Simulation summary

CaMgTe₂ (space group P4/mmm) was studied in r2SCAN+SOC, where its electron effective mass equals 0.23 m₀.
In the lab, Fe (Im-3m) shows a saturation moment per atom of 2.22 μB (bulk). Within HSE12, A15 Fe is found to have a net magnetization of 3.01 Bohr magnetons per atom.
Within r2SCAN+D3(BJ), Cl₂Se₂Th (space group C2/m) is found to have a Th–neighbour distance averaged over the 8 closest atoms of 2.891 Å.
Within RPA@r2SCAN, SrAsH (space group P21/m) is found to have a ΔEf of -0.82 eV atom⁻¹.
O₂Si (space group I-42d) was studied in Tersoff (force field), where its energy difference ΔE with respect to the C2221 phase equals -25.22 meV atom⁻¹.
In experiments on unstrained AsGa (zincblende, F-43m), the band gap is 1.43 eV. Within HSE06 hybrid DFT, AsGa (+3.6% uniaxial strain along [111], other dimensions held) is found to have a calculated band gap of 0.97 eV.
NaAuS2 (space group Pmmm) was studied in TPSS, where its ΔEf equals -0.41 eV atom⁻¹.
Within DFT-LDA, KMg₄Sr (space group F-43m) is found to have a V/N of 30.0 Å³/atom.